Computed values

* ScHf5Si4 (P4/m), neutral silicon vacancy, cell size N_atoms = 40: r²SCAN mean outward NN displacement Δr around the defect 0.005 Å, largest displacement magnitude among host-lattice atoms 0.043 Å
* Nb7Rh (R-3m), neutral Nb vacancy (site 3 of 3), 32-atom cell: r²SCAN mean outward NN displacement Δr around the defect -0.078 Å, largest displacement magnitude among host-lattice atoms 0.128 Å
* ScRh2PtB (P4/mmm), neutral rhodium on the platinum site, cell size N_atoms = 30: r²SCAN mean outward NN displacement Δr around the defect -0.040 Å, largest displacement magnitude among host-lattice atoms 0.045 Å
* Sr2Lu2CP2 (P-6m2), neutral C vacancy, under -0.75% of biaxial strain in the (0001) plane (on the ordered crystal's own axes), 28-atom cell: GGA-PBEsol mean outward NN displacement Δr around the defect 0.110 Å, largest displacement magnitude among host-lattice atoms 0.121 Å
* pyrochlore Hg2Sb2O7, neutral oxygen vacancy (2-fold site), cell size N_atoms = 44: HSE mean outward NN displacement Δr around the defect -0.016 Å, largest displacement magnitude among host-lattice atoms 0.247 Å
* BaSr2Mn2Si4O14 (C2), neutral manganese vacancy (10-fold site), cell size N_atoms = 46: HSE (remark: doubtful: the result may have an error that comes from the set-up or the analysis) mean outward NN displacement Δr around the defect 0.189 Å
* Sr2ScSbO6 (I4/m), neutral strontium vacancy, cell size N_atoms = 30: r²SCAN mean outward NN displacement Δr around the defect 0.065 Å, largest displacement magnitude among host-lattice atoms 0.260 Å
* PtPdAuBi (F-43m), neutral bismuth vacancy, cell size N_atoms = 32: GGA-PBEsol mean outward NN displacement Δr around the defect -0.390 Å, largest displacement magnitude among host-lattice atoms 2.715 Å
* Hf2TiVO8 (Pmmm), neutral oxygen vacancy (next to 2 Hf and 1 V), cell size N_atoms = 36: r²SCAN mean outward NN displacement Δr around the defect 0.291 Å, largest displacement magnitude among host-lattice atoms 0.375 Å
* Au2Cu4Sn3Bi3 (P3m1), neutral Cu vacancy (site 1 of 4), 36-atom cell: r²SCAN mean outward NN displacement Δr around the defect -0.050 Å, largest displacement magnitude among host-lattice atoms 0.085 Å
* Pd2Te2SeS (P2_1), neutral sulfur vacancy, cell size N_atoms = 24: r2SCAN+rVV10 mean outward NN displacement Δr around the defect -0.058 Å, largest displacement magnitude among host-lattice atoms 1.577 Å
* MnFe15 (Pm-3m), neutral iron vacancy (site 1 of 4), cell size N_atoms = 32: r²SCAN mean outward NN displacement Δr around the defect -0.130 Å, largest displacement magnitude among host-lattice atoms 0.130 Å
* Fr4AuBr3 (Cmmm), neutral bromine vacancy (site 2 of 2), cell size N_atoms = 32: HSE mean outward NN displacement Δr around the defect 0.047 Å, largest displacement magnitude among host-lattice atoms 0.058 Å
* Rh4CuAl3 (R-3m), neutral copper vacancy, cell size N_atoms = 32: r²SCAN mean outward NN displacement Δr around the defect -0.017 Å, largest displacement magnitude among host-lattice atoms 0.023 Å
* ordered Ge0.2Si0.8C (C2), neutral carbon on the silicon site (3-fold site), cell size N_atoms = 40: r²SCAN mean outward NN displacement Δr around the defect -0.198 Å, largest displacement magnitude among host-lattice atoms 0.243 Å
* VIrO5 (C2/c), neutral vanadium vacancy, cell size N_atoms = 28: r²SCAN mean outward NN displacement Δr around the defect -0.155 Å, largest displacement magnitude among host-lattice atoms 0.756 Å
* Ba3Ti2InO9 (P-3m1), neutral barium vacancy (site 1 of 2), cell size N_atoms = 30: r²SCAN mean outward NN displacement Δr around the defect 0.011 Å, largest displacement magnitude among host-lattice atoms 0.129 Å
* Nb6FeAs2 (P31m), neutral Nb vacancy (12-fold site), 27-atom cell: r²SCAN mean outward NN displacement Δr around the defect -0.027 Å, largest displacement magnitude among host-lattice atoms 0.122 Å
* ScCu4Al (F-43m), neutral Cu-on-Sc antisite, 24-atom cell: r²SCAN mean outward NN displacement Δr around the defect -0.067 Å, largest displacement magnitude among host-lattice atoms 0.219 Å
* Pb4Cd3SnSe8 (Pm), neutral tin on the lead site (site 1 of 4), cell size N_atoms = 32: HSE mean outward NN displacement Δr around the defect -0.016 Å, largest displacement magnitude among host-lattice atoms 0.158 Å
* Ni2Cu4Al9 (P-3m1), neutral aluminum on the copper site (next to 8 Al and 3 Cu), cell size N_atoms = 45: r²SCAN mean outward NN displacement Δr around the defect 0.052 Å, largest displacement magnitude among host-lattice atoms 0.128 Å
* CaMg5Sc4 (P4/mmm), neutral calcium on the magnesium site (site 3 of 3), cell size N_atoms = 40: r²SCAN mean outward NN displacement Δr around the defect 0.084 Å, largest displacement magnitude among host-lattice atoms 0.164 Å
* ilmenite-type CoMnO3, neutral manganese vacancy, cell size N_atoms = 40: r²SCAN mean outward NN displacement Δr around the defect 0.189 Å, largest displacement magnitude among host-lattice atoms 0.266 Å
* CuGaSi2O6 (R3), neutral copper on the silicon site (site 1 of 2), cell size N_atoms = 40: r²SCAN mean outward NN displacement Δr around the defect 0.218 Å, largest displacement magnitude among host-lattice atoms 0.385 Å
* InGa7As3Sb5 (Pm), neutral As vacancy (site 2 of 3), 32-atom cell: r²SCAN mean outward NN displacement Δr around the defect -0.211 Å, largest displacement magnitude among host-lattice atoms 0.809 Å
* In4Al3AsSb6 (Cm), neutral indium vacancy (site 2 of 4), cell size N_atoms = 42: GGA-PBEsol mean outward NN displacement Δr around the defect -0.526 Å, largest displacement magnitude among host-lattice atoms 0.734 Å
* CaInN (P4/nmm), neutral Ca vacancy, 24-atom cell: r²SCAN mean outward NN displacement Δr around the defect 0.167 Å, largest displacement magnitude among host-lattice atoms 0.183 Å
* Al6PAs3Sb2 (P3m1), neutral phosphorus vacancy, cell size N_atoms = 48: r²SCAN mean outward NN displacement Δr around the defect -0.352 Å, largest displacement magnitude among host-lattice atoms 1.118 Å
* Zr6AuAg (I4/mmm), neutral zirconium vacancy (next to 12 Zr), cell size N_atoms = 32: r²SCAN mean outward NN displacement Δr around the defect -0.018 Å, largest displacement magnitude among host-lattice atoms 0.088 Å
* SmNi3Ge3 (I4/mmm), neutral germanium vacancy (4-fold site), cell size N_atoms = 28: GGA-PBEsol mean outward NN displacement Δr around the defect -0.117 Å, largest displacement magnitude among host-lattice atoms 0.118 Å
* ZrI3 (P-31m), neutral iodine vacancy, cell size N_atoms = 24: r2SCAN+D3(BJ) mean outward NN displacement Δr around the defect 0.157 Å, largest displacement magnitude among host-lattice atoms 0.211 Å
* Mg3Y3PdAuCu (P3), neutral yttrium on the magnesium site, cell size N_atoms = 27: r²SCAN mean outward NN displacement Δr around the defect 0.074 Å, largest displacement magnitude among host-lattice atoms 0.177 Å